We ran r2SCAN molecular dynamics on the recoil ejection of SiCl from the surface of Si(100)-(2×1) surface with one OH and one H per dimer (all OH on one side of the dimer row) after substitution of Cl for OH at 0.8 sites/nm² (SiCl group with 3 Si–Si bonds to the solid and its Si at 2.10 Å below the outermost atom, launched as a whole with 10.16 eV along the outward normal, 1.18 nm² surface cell, T = 0 K, single trajectory) and found that its highest force resisting detachment of SiCl from the surface is 4.75 eV/Å, its height gain of the SiCl at peak restoring force is 1.14 angstrom, its SiCl exit angle relative to the normal as it clears the surface is 38 deg, its tangential translational energy of the SiCl fragment as it breaks free of the surface is 0.34 eV, its kinetic part of the SiCl rovibrational energy at escape is 0.06 eV and its substrate kinetic energy as SiCl escapes from the surface is 1.18 eV.